Computed values

HfCoNi₂Si₄ (#6), under uniaxial strain of -2% in the [100] direction | LAK | DOS near E_F (about ±0.2 eV) 0.472 states/eV per atom